Computed values

| compound | symmetry | system | functional | remark | result |
|---|---|---|---|---|---|
| rubidium hexafluoroarsenate(V) | R-3 | under uniaxial strain of -0.8% in the [0001] direction | GLLB-SC | - | computed lowest direct bandgap 8.977 eV |
| Sr2HfTiO6 | I4/m | - | r²SCAN | doubtful | electron band mass 0.84 m₀ |